First-principles data

Q: What does LDA give for the (010) surface of ZrTiSi2 (P21/m) (3.7 Å film)?
A: The DOS within ~0.2 eV of E_F is 0.748 states/eV per atom.

Q: What does PBE give for a (001) surface slab of Si2 Ti1 (about 11 Å thick, with Zr for the outermost Ti)?
A: The DOS within ~0.2 eV of E_F is 0.468 states/eV per atom.

Q: What does PBE give for a (100)-oriented surface of orthorhombic PtSi (Pnma, #62) (5.6 Å film)?
A: The DOS within ~0.2 eV of E_F is 0.559 states/eV per atom.

Task: estimate the PBE result for a (001)-oriented surface of B20 RhGe (4.8 Å film) (remark: doubtful).
Answer: DOS within ~0.2 eV of E_F 0.386 states/eV per atom

Task: estimate the PBEsol result for a (100)-oriented surface of As2 Ru2 Sr1 (I4/mmm, #139) (4.2 Å film) (remark: doubtful).
Answer: DOS within ~0.2 eV of E_F 0.726 states/eV per atom

Q: What does PBEsol give for a (0001)-oriented surface of hcp Pb (P6₃/mmc, #194) (14.6 Å film)?
A: The DOS within ~0.2 eV of E_F is 0.658 states/eV per atom.

Q: What does BLYP give for a (010)-oriented surface of Fe1 Ni1 Pd1 (Imm2, #44) (7.0 Å film)?
A: The DOS within ~0.2 eV of E_F is 1.114 states/eV per atom, the degree of spin polarisation around E_F is -74.02 % and the maximum local spin moment is 3.146 μ_B.

Task: estimate the r2SCAN result for a (010)-oriented surface of Al1 B3 Cr1 (Cm, #8) (8.8 Å film) (remark: doubtful).
Answer: DOS within ~0.2 eV of E_F 0.348 states/eV per atom

Task: estimate the r2SCAN result for 1T-TiSe2 (P-3m1).
Answer: DOS within ~0.2 eV of E_F 0.230 states/eV per atom and average Fermi velocity 3.257 10⁵ m/s

Task: estimate the r2SCAN result for a (112̄0)-oriented surface of Pb1 Th1 (R3̄m, #166) (8.7 Å film).
Answer: DOS within ~0.2 eV of E_F 0.713 states/eV per atom

Q: What does PBE give for a (101)-oriented surface of Cu1 O1 (P4₂/mmc, #131) (10.1 Å film)?
A: The DOS within ~0.2 eV of E_F is 0.558 states/eV per atom.

Q: What does optB86b-vdW give for a (0001)-oriented surface of Fe4 Mn3 (R3̄m, #166) (5.6 Å film) (remark: doubtful)?
A: The DOS within ~0.2 eV of E_F is 1.008 states/eV per atom, the degree of spin polarisation around E_F is -1.96 % and the maximum local spin moment is 2.617 μ_B.

Task: estimate the PBE+D3(BJ) result for a sheet of FeCoO4 (P2/m) (1 layer).
Answer: DOS within ~0.2 eV of E_F 0.573 states/eV per atom, degree of spin polarisation around E_F -95.05 % and maximum local spin moment 2.047 μ_B

Task: estimate the r2SCAN result for the (11-20) surface of Hf2TiCN2 (P3m1) (4.7 Å film).
Answer: DOS within ~0.2 eV of E_F 0.476 states/eV per atom

Task: estimate the r2SCAN+D3(BJ)-ATM result for a sheet of TaWS4 (Cm) (1 layer).
Answer: DOS within ~0.2 eV of E_F 0.348 states/eV per atom

Q: What does optB86b-vdW give for Hf (Fm-3m)?
A: The DOS within ~0.2 eV of E_F is 1.436 states/eV per atom and the average Fermi velocity is 4.750 10⁵ m/s.

Q: What does PBE give for a (101̄0)-oriented surface of L1₁-ordered PtCu (6.3 Å film)?
A: The DOS within ~0.2 eV of E_F is 0.834 states/eV per atom.

Q: What does PBEsol give for a (112̄0)-oriented surface of Hf1 N2 W1 (P6̄m2, #187) (8.8 Å film)?
A: The DOS within ~0.2 eV of E_F is 0.456 states/eV per atom.

Task: estimate the PBEsol result for a (111)-oriented surface of L12 LuPd₃ (9.3 Å film).
Answer: DOS within ~0.2 eV of E_F 0.586 states/eV per atom

Task: estimate the PBEsol result for the (10-10) surface of Zr2NbN3 (P-3m1) (8.3 Å film).
Answer: DOS within ~0.2 eV of E_F 0.556 states/eV per atom

Task: estimate the BLYP result for Cu (Fm-3m).
Answer: DOS within ~0.2 eV of E_F 0.286 states/eV per atom and average Fermi velocity 11.41 10⁵ m/s

Task: estimate the PBE+D3(BJ) result for Hf1 Se1 Te1 (P3m1, #156).
Answer: DOS within ~0.2 eV of E_F 0.218 states/eV per atom and average Fermi velocity 4.191 10⁵ m/s

Q: What does PBE give for the (100) surface of SnSi2CGe2 (Imm2) (5.4 Å film)?
A: The DOS within ~0.2 eV of E_F is 0.315 states/eV per atom.

Q: What does PBE+D3(BJ) give for a two-dimensional crystal of Nb1 S2 Se2 Ta1 (C2/m, #12) (1 layer)?
A: The DOS within ~0.2 eV of E_F is 0.533 states/eV per atom.

Q: What does PBE give for the (100) surface of PdPtSi2 (Pmn21) (5.4 Å film)?
A: The DOS within ~0.2 eV of E_F is 0.413 states/eV per atom.

Q: What does r2SCAN give for a (010)-oriented surface of Nb1 O8 Ta1 W2 (Cmm2, #35) (10.5 Å film)?
A: The DOS within ~0.2 eV of E_F is 0.389 states/eV per atom.

Task: estimate the PBEsol result for a (100)-oriented surface of B11 TiAg (8.6 Å film) (remark: doubtful).
Answer: DOS within ~0.2 eV of E_F 0.854 states/eV per atom

Task: estimate the PBE result for a (101̄0)-oriented surface of Ag1 Li1 (P6₃/mmc, #194) (12.7 Å film).
Answer: DOS within ~0.2 eV of E_F 0.361 states/eV per atom

Q: What does PBEsol give for a (110)-oriented surface of Co (Fm3̄m, #225) (3.7 Å film)?
A: The DOS within ~0.2 eV of E_F is 1.529 states/eV per atom, the degree of spin polarisation around E_F is -80.18 % and the maximum local spin moment is 1.863 μ_B.

Q: What does PBE+D3(BJ) give for a (100)-oriented surface of Ag1 In1 Se2 (P4/nmm, #129) (3.9 Å film)?
A: The DOS within ~0.2 eV of E_F is 0.214 states/eV per atom.

Q: What does PBEsol give for a (100)-oriented surface of Hf1 N1 Ti1 (Cmmm, #65) (13.9 Å film)?
A: The DOS within ~0.2 eV of E_F is 0.601 states/eV per atom.

Q: What does PBEsol+D3 give for a (010) surface slab of In2 Mg1 (about 9 Å thick ({001} on the underlying tetragonal axes), with Cd for the outermost In)?
A: The DOS within ~0.2 eV of E_F is 0.605 states/eV per atom.